Boltzmann equation in r2SCAN+rVV10 gives SrCsAsSe4 (P21) an off-diagonal share of the phonon thermal conductivity at 300 K (r2SCAN including dispersion interactions) of 25 %, a r2SCAN Boltzmann-transport lattice thermal conductivity anisotropy (highest/lowest direction) at 300 K of 1.68, a minimum over directions of the lattice thermal conductivity κl at 300 K from r2SCAN Boltzmann transport of 0.38 W/m·K, a mean fractional phonon linewidth ⟨Γ/ω⟩ at T = 300 K from vdW-corrected r²SCAN of 4.2 % and a r2SCAN BTE lattice thermal conductivity at 300 K, averaged over x, y and z of 0.49 W/m·K.
Boltzmann equation in r2SCAN+rVV10 predicts that NiCs2Se16 (P42/nbc) has an off-diagonal share of the phonon thermal conductivity at 300 K (r2SCAN including dispersion interactions) of 66 %, a r2SCAN Boltzmann-transport lattice thermal conductivity anisotropy (highest/lowest direction) at 300 K of 1.64, a minimum over directions of the lattice thermal conductivity κl at 300 K from r2SCAN Boltzmann transport of 0.18 W/m·K, a mean fractional phonon linewidth ⟨Γ/ω⟩ at T = 300 K from vdW-corrected r²SCAN of 6.8 % and a r2SCAN BTE lattice thermal conductivity at 300 K, averaged over x, y and z of 0.26 W/m·K.
Boltzmann equation in r2SCAN+rVV10 predicts that DyCsSb2Te5 (Pnma) has an off-diagonal share of the phonon thermal conductivity at 300 K (r2SCAN including dispersion interactions) of 27 %, a r2SCAN Boltzmann-transport lattice thermal conductivity anisotropy (highest/lowest direction) at 300 K of 3.39, a minimum over directions of the lattice thermal conductivity κl at 300 K from r2SCAN Boltzmann transport of 0.33 W/m·K, a mean fractional phonon linewidth ⟨Γ/ω⟩ at T = 300 K from vdW-corrected r²SCAN of 3.6 % and a r2SCAN BTE lattice thermal conductivity at 300 K, averaged over x, y and z of 0.69 W/m·K.
Boltzmann equation in r2SCAN+rVV10 predicts that Cs4Si4Te3Se7 (Cc) has an off-diagonal share of the phonon thermal conductivity at 300 K (r2SCAN including dispersion interactions) of 54 %, a r2SCAN Boltzmann-transport lattice thermal conductivity anisotropy (highest/lowest direction) at 300 K of 1.73, a minimum over directions of the lattice thermal conductivity κl at 300 K from r2SCAN Boltzmann transport of 0.17 W/m·K, a mean fractional phonon linewidth ⟨Γ/ω⟩ at T = 300 K from vdW-corrected r²SCAN of 4.3 % and a r2SCAN BTE lattice thermal conductivity at 300 K, averaged over x, y and z of 0.23 W/m·K.
Boltzmann equation in r2SCAN+rVV10 predicts that Sr5Bi2O2 (P4/mmm) has an off-diagonal share of the phonon thermal conductivity at 300 K (r2SCAN including dispersion interactions) of 6.00 %, a r2SCAN Boltzmann-transport lattice thermal conductivity anisotropy (highest/lowest direction) at 300 K of 1.20, a minimum over directions of the lattice thermal conductivity κl at 300 K from r2SCAN Boltzmann transport of 2.18 W/m·K, a mean fractional phonon linewidth ⟨Γ/ω⟩ at T = 300 K from vdW-corrected r²SCAN of 4.1 % and a r2SCAN BTE lattice thermal conductivity at 300 K, averaged over x, y and z of 2.47 W/m·K.
Boltzmann equation in r2SCAN+rVV10 gives Cs3AsTe3 (R3m) an off-diagonal share of the phonon thermal conductivity at 300 K (r2SCAN including dispersion interactions) of 13 %, a r2SCAN Boltzmann-transport lattice thermal conductivity anisotropy (highest/lowest direction) at 300 K of 2.69, a minimum over directions of the lattice thermal conductivity κl at 300 K from r2SCAN Boltzmann transport of 0.30 W/m·K, a mean fractional phonon linewidth ⟨Γ/ω⟩ at T = 300 K from vdW-corrected r²SCAN of 4.1 % and a r2SCAN BTE lattice thermal conductivity at 300 K, averaged over x, y and z of 0.47 W/m·K.